DFT results

Task: estimate the DFT (r2SCAN) result for a neutral vacancy on the Co sublattice (V_Co) in tetragonal Co₄PtNi₄ [I4/mmm, #139] (27-atom host supercell).
Answer: mean outward NN displacement Δr around the defect -0.011 angstrom and largest displacement of a host atom 0.064 angstrom

Q: What does r²SCAN+rVV10 give for the orthorhombic MgScZn₃ (001) surface [Cmcm, #63] (8.7 Å thick)?
A: The WF is 4.3 eV.

Task: estimate the hybrid DFT (HSE06) result for a neutral vacancy on the Al sublattice (V_Al) (site 2 of 3) in monoclinic CoPtNi₃Al₃ [Pm, #6] (24-atom host supercell).
Answer: mean density of states in a window of roughly ±0.4 eV centred on E_F 0.390 states/eV per atom

Task: estimate the hybrid DFT (HSE06) result for Cu substituting for Ag in SrAg2Al5 [Immm] (1 in 8).
Answer: mean density of states in a window of roughly ±0.4 eV centred on E_F 0.251 states/eV per atom

Task: estimate the vdW-DF2 result for tetragonal BaCu₂P₂ [I4/mmm, #139] (remark: doubtful: it includes the strain energy of another functional's geometry).
Answer: formation enthalpy -0.5 eV atom⁻¹

Q: What does DFT (LDA) give for the AlB2-type YB₂ (101̄1) surface (20.5 Å thick)?
A: The WF is 3.5 eV.

Q: What does optPBE-vdW give for Ni on the Cr site (Ni_Cr) in hexagonal CrFeAs [P6̄2m, #189] (on 1 of 9 sublattice sites) (remark: not the ground state; doubtful: it includes the strain energy of another functional's geometry)?
A: The ΔE_sub is -0.1 eV.

Task: estimate the PET-OMat-S (machine-learned potential) result for a neutral Al vacancy in MgAg6Al [P4/mmm] (32-atom cell, from the pure elements).
Answer: E_form 1.0 eV

Task: estimate the r²SCAN+SOC result for SbP5 [P21/m].
Answer: mean density of states in a window of roughly ±0.4 eV centred on E_F 0.115 states/eV per atom

Q: What does DFT (r2SCAN) give for the tetragonal CsNaPo (100) surface [P4/nmm, #129] (13.4 Å thick)?
A: The calculated E_g is 1.8 eV.

Task: estimate the DFT-PBEsol result for hexagonal Sc₂CoAl₃ [P6₃/mmc, #194].
Answer: bulk elastic modulus 111 GPa

Q: What does HISS give for cubic Cs₂PoBr₆ [Fm3̄m, #225]?
A: The calculated largest E_g near the Fermi energy is 3.586 eV and the calculated E_gap (HOMO-LUMO) is 3.586 eV.

Task: estimate the DFT-PBEsol result for a neutral vacancy on the Sn sublattice (V_Sn) (site 4 of 8) in trigonal Au₃Cu₄InSn₈ [P3m1, #156] (supercell size: 48 atoms, reference: pure elements).
Answer: E_form 1.7 eV

Q: What does PBEsol+D3(BJ) give for a neutral vacancy on the O sublattice (V_O) in hexagonal LaH₃O₃ [P6₃/m, #176] (supercell size: 28 atoms, reference: pure elements) (remark: doubtful: it includes the strain energy of another functional's geometry)?
A: The E_form is 4.2 eV.

Q: What does DFT-PBEsol give for the cubic Nb₄GeSe₈ (001) surface [F4̄3m, #216] (5.2 Å thick) (remark: doubtful)?
A: The WF is 4.9 eV.

Q: What does DFT-PBEsol give for Cs on the K site (Cs_K) (site 1 of 2) in rhombohedral RbK₂BiI₆ [R3, #146] (on 1 of 8 sublattice sites)?
A: The ΔE_sub is -0.1 eV.